r²SCAN on HSE06 geometries predicts that Li on Ga's site next to interstitial H in wurtzite GaN [P63mc] (charge +1, spin 1, about Cs symmetry, nucleus: Li with 4 N at 1.91 to 2.25 Å, 1 H at 2.01 Å and 3 Ga at 2.55 to 2.59 Å, part of the defect, 2.05 Å from the atom with the most spin) has an isotropic ⁷Li hyperfine coupling a of -3.06 MHz, an axial ⁷Li hyperfine coupling b (A∥ = a + 2b) of 1.73 MHz, a quadrupole coupling eQVzz/h of ⁷Li of 0.22 MHz and a net spin on the atom (in its Voronoi cell) of 0.052 electrons.

PBEsol on HSE06 geometries predicts that the Li_Al–Zn_Al complex in w-AlN (charge -1, spin 1, about Cs symmetry, nucleus: Li with 4 N at 1.92 to 2.23 Å, part of the defect, 2.23 Å from the atom with the most spin) has an isotropic ⁷Li hyperfine coupling a of -5.84 MHz, an axial ⁷Li hyperfine coupling b (A∥ = a + 2b) of -1.19 MHz, a quadrupole coupling eQVzz/h of ⁷Li of 0.29 MHz and a net spin on the atom (in its Voronoi cell) of 0.056 electrons.

r²SCAN on HSE06 geometries gives the Au_Si–Liᵢ complex in c-Si (charge +1, spin 3/2, about C3v symmetry, nucleus: Li with 9 Si at 2.45 to 2.77 Å and 1 Au at 2.47 Å, part of the defect, 2.47 Å from the atom with the most spin) (remark: the ground state is unsure) an isotropic ⁷Li hyperfine coupling a of 3.40 MHz, an axial ⁷Li hyperfine coupling b (A∥ = a + 2b) of 0.45 MHz, a quadrupole coupling eQVzz/h of ⁷Li of 0.10 MHz and a net spin on the atom (in its Voronoi cell) of 0.066 electrons.